{"compound": "orthorhombic K2Ni4TeSe3", "space_group": "No. 38", "method": "MS1", "density of states N(E) averaged over approximately EF ± 0.4 eV [states/eV per atom]": 0.724}
{"compound": "orthorhombic Cs3VO2S2", "space_group": "No. 44", "method": "HSE06 hybrid DFT", "remark": "doubtful: it includes the strain energy of another functional's geometry", "E_form [eV/atom]": -1.8}